Within DFT (PBE), an atomically thin sheet of Se3Te5W4 (remark: doubtful: it includes the strain energy of another functional's geometry) is found to have an energy of mixing from WTe2 and WSe2 as such sheets of 11.26 meV/atom.